| compound | symmetry | method | ρλ along the worst axis [×10⁻¹⁶ Ω m²] |
|---|---|---|---|
| hexagonal YbMg2Cu9 | P6_3/mmc | r2SCAN | 17.9 |
| Y2RuGa4Ge2 | I4/mmm | r2SCAN | 27.1 |
| FeRh6Ga | C2/m | r2SCAN | 22.9 |
| tetragonal ordered Hf0.75Ti0.25Ir3 | P4/mmm | r2SCAN | 10.7 |
| monoclinic Ca3AuSn3 | C2/m | r2SCAN | 78.6 |
| monoclinic BaGaAl | Cm | r2SCAN | 47.0 |
| tetragonal Y4Bi3Te | I4/mmm | r2SCAN+rVV10 | 34.5 |
| tetragonal YScPd2 | P4/mmm | r2SCAN | 9.49 |
| monoclinic ordered TaGa1.5Al0.5 | C2/m | r2SCAN | 56.0 |
| monoclinic NiCuZn | C2/c | r2SCAN | 10.9 |
| Mg3Ag2Al7 | R-3m | r2SCAN | 28.0 |
| orthorhombic Ca6Ag5Au | Cmmm | r2SCAN | 10.7 |